formula & space group & case & functional & remark & result \\
\hline
Ru$_{3}$Si$_{2}$W & No. 123 & (110) slab, 8.1-Å-thick slab & r2SCAN+SOC & doubtful & density of electronic states g(E) within roughly 0.2 eV on either side of the Fermi level 0.465 states/eV per atom \\
Ti2Nb3N5 & C2/m & (100) surface, 10.2 Å film & mBEEF & - & density of electronic states g(E) within roughly 0.2 eV on either side of the Fermi level 0.401 states/eV per atom \\
NV$_{2}$Zn & No. 166 & (11-20) slab, 7.1-Å-thick slab & HSE & - & density of electronic states g(E) within roughly 0.2 eV on either side of the Fermi level 0.335 states/eV per atom \\
AuNbZr$_{2}$ & No. 123 & (110) slab, 9.7-Å-thick slab & HSE & - & density of electronic states g(E) within roughly 0.2 eV on either side of the Fermi level 0.874 states/eV per atom \\
IrLa$_{4}$Ru & No. 65 & (100) slab, 14.1-Å-thick slab & HSE & - & density of electronic states g(E) within roughly 0.2 eV on either side of the Fermi level 0.414 states/eV per atom \\
AuPd & No. 51 & (100) slab, 7.0-Å-thick slab & HSE & - & density of electronic states g(E) within roughly 0.2 eV on either side of the Fermi level 0.451 states/eV per atom \\
CaNiSi$_{3}$ & No. 107 & (100) slab, 8.1-Å-thick slab & BLYP & - & density of electronic states g(E) within roughly 0.2 eV on either side of the Fermi level 0.414 states/eV per atom \\
AlCo$_{2}$NiPt$_{2}$ & No. 99 & - & GGA-PBEsol & - & density of electronic states g(E) within roughly 0.2 eV on either side of the Fermi level 0.971 states/eV per atom; spin polarization near the Fermi level -43.01 %; Voigt–Reuss–Hill shear modulus 102.7 GPa; E$_{Hill}$ 267.2 GPa; stiffness matrix element C11 389.1 GPa; stiffness matrix element C12 118.5 GPa \\
V3W6Cr2 & - & (110) film, about 8 Å thick (on the ordered crystal's own axes) & r²SCAN & - & density of electronic states g(E) within roughly 0.2 eV on either side of the Fermi level 0.756 states/eV per atom \\
Al$_{2}$B$_{2}$CoMn$_{2}$ & No. 65 & (100) slab, 4.3-Å-thick slab & r2SCAN+rVV10 & - & density of electronic states g(E) within roughly 0.2 eV on either side of the Fermi level 0.381 states/eV per atom; spin polarization near the Fermi level 14.74 %; largest atomic spin magnetic moment 3.264 μB \\
AsIn$_{3}$S$_{2}$ & No. 71 & - & GGA-PBEsol & - & density of electronic states g(E) within roughly 0.2 eV on either side of the Fermi level 0.265 states/eV per atom; Voigt–Reuss–Hill shear modulus 32.45 GPa; E$_{Hill}$ 84.15 GPa; Poisson's ratio (Voigt–Reuss–Hill average) 0.297; isotropic aggregate V$_{P}$ 4.288 km/s; aggregate shear-wave velocity V$_{S}$ 2.305 km/s \\
In$_{2}$Pt & No. 225 & - & LDA & - & density of electronic states g(E) within roughly 0.2 eV on either side of the Fermi level 0.381 states/eV per atom; mean carrier speed at the Fermi energy 11.33 10⁵ m/s \\
monoclinic hafnium molybdenum tin selenide (HfMoSn$_3$Se$_{10}$) & Cm & atomically thin sheet, 1-layer & vdW-DF-cx & - & density of electronic states g(E) within roughly 0.2 eV on either side of the Fermi level 0.269 states/eV per atom \\
N$_{3}$Sc$_{2}$Zr & No. 164 & (10-10) slab, 8.3-Å-thick slab & r²SCAN & - & density of electronic states g(E) within roughly 0.2 eV on either side of the Fermi level 0.355 states/eV per atom \\
Cu$_{3}$Pt$_{3}$Ti$_{2}$ & No. 155 & (10-10) slab, 6.1-Å-thick slab & HSE & - & density of electronic states g(E) within roughly 0.2 eV on either side of the Fermi level 0.459 states/eV per atom \\
WRh2Cu & - & (100) film, about 8 Å thick ({110} on the underlying tetragonal axes) & GGA-PBEsol & - & density of electronic states g(E) within roughly 0.2 eV on either side of the Fermi level 1.034 states/eV per atom \\
AgAl & No. 59 & (001) slab, 14.2-Å-thick slab & GGA-PBEsol & doubtful & density of electronic states g(E) within roughly 0.2 eV on either side of the Fermi level 0.383 states/eV per atom \\
GeSiC & I41md & (100) surface, 10.0 Å film & vdW-DF2 & - & density of electronic states g(E) within roughly 0.2 eV on either side of the Fermi level 0.276 states/eV per atom \\
CuHf$_{5}$Zn$_{4}$ & No. 123 & (110) slab, 9.2-Å-thick slab & r²SCAN & - & density of electronic states g(E) within roughly 0.2 eV on either side of the Fermi level 0.947 states/eV per atom \\
Cu$_{2}$NiZn$_{3}$ & No. 123 & (101) slab, 10.4-Å-thick slab & LDA & - & density of electronic states g(E) within roughly 0.2 eV on either side of the Fermi level 0.362 states/eV per atom \\
Au$_{2}$Pd$_{3}$Pt & No. 123 & (110) slab, 11.9-Å-thick slab & GGA-PBEsol & - & density of electronic states g(E) within roughly 0.2 eV on either side of the Fermi level 1.280 states/eV per atom \\
W4Rh5Zn & P4/mmm & (110) surface, 7.8 Å film & r2SCAN+SOC & doubtful & density of electronic states g(E) within roughly 0.2 eV on either side of the Fermi level 0.905 states/eV per atom \\
SrIn5 & P6/mmm & (11-20) surface, 10.3 Å film & TM & doubtful & density of electronic states g(E) within roughly 0.2 eV on either side of the Fermi level 0.502 states/eV per atom \\
IrRhZnSn & F-43m & (110) surface, 4.4 Å film & LDA & doubtful & density of electronic states g(E) within roughly 0.2 eV on either side of the Fermi level 0.720 states/eV per atom \\